First-principles data

Formula & Symmetry & Functional & Colour CIELAB (L*) & Colour CIELAB (a*) & Colour CIELAB (b*) & Colour CIELAB (C*) \\
\hline
TaNb4Cu4Si4 & I4/m & r2SCAN & 76 & 1 & 3 & 3 \\
La6NiRhIr2 & R3 & r2SCAN & 74 & 0.00 & -1 & 1 \\
ordered W0.75Mo0.25Cr & P4/mmm & r2SCAN & 81 & -1 & -1 & 2 \\
AgIn3Bi & P21/m & r2SCAN+rVV10 & 91 & 0.00 & -1 & 1 \\
HfMn4Al & F-43m & r2SCAN & 83 & 1 & 7 & 7 \\
Sc4NS2 & Cmmm & r2SCAN & 71 & 3 & 6 & 6 \\
AuBiSb & P213 & r2SCAN+rVV10 & 84 & 2 & -1 & 2 \\
Sc5Cu2 & C2/c & r2SCAN & 78 & -2 & 7 & 7 \\
ZrZnGaAl & Pmmm & r2SCAN & 77 & -2 & -4 & 5 \\
Ag3Au2Bi2 & C2/m & r2SCAN & 85 & 0.00 & 3 & 3 \\
PtRhO4 & P2/m & r2SCAN & 60 & 0.00 & -6 & 6 \\
Ca6Mg5Al & Immm & r2SCAN & 82 & -3 & 2 & 4 \\
SrCu4Ag8 & I4/mmm & r2SCAN & 89 & 2 & 14 & 14 \\
Cr5N6 & P63/mcm & r2SCAN & 75 & -1 & 2 & 2 \\
Sr2Cu2Ga3 & C2/m & r2SCAN & 80 & -1 & 14 & 14 \\
ZrRu2 & Fd-3m & r2SCAN & 89 & -4 & 4 & 5 \\
La2Ru2Ga & C2/c & r2SCAN & 79 & 0.00 & -1 & 1 \\
HfTiCu2Ge4 & P4mm & r2SCAN & 79 & -2 & 3 & 4 \\
La2Ni4InP3 & P-4m2 & r2SCAN & 73 & 0.00 & 2 & 2 \\
Sc2HfTe4 & C2/m & r2SCAN+rVV10 & 63 & -1 & -4 & 4 \\
BaPdSb3 & Cmcm & r2SCAN+rVV10 & 78 & 1 & 2 & 2 \\
indium monoselenide (InSe) & I4/mmm & r2SCAN & 75 & -3 & 2 & 4 \\
ordered Y2SbTe0.5Se0.5 & P2/m & r2SCAN+rVV10 & 61 & -4 & -5 & 6 \\
CaRu4As12 & Im-3 & r2SCAN & 74 & -4 & 0.00 & 4 \\
NiPd3As2 & Ibam & r2SCAN & 75 & 1 & 3 & 3 \\
Pd8AgSi2 & Immm & r2SCAN & 83 & 1 & 5 & 6 \\
ordered CaIr2Ga1.5Al0.5 & P-4m2 & r2SCAN & 81 & -1 & 0.00 & 1 \\
LaRh2Sn2 & P4/nmm & r2SCAN & 75 & -1 & 4 & 4 \\
SmIrSi3 & I4mm & r2SCAN & 78 & 2 & 1 & 2 \\
FeCoRhPt & I-4m2 & r2SCAN & 83 & -1 & -1 & 1 \\
La3Ir3O11 & Pn-3 & r2SCAN & 48 & -7 & -6 & 9 \\
PuIn & P4/mmm & r2SCAN & 81 & 0.00 & 2 & 2 \\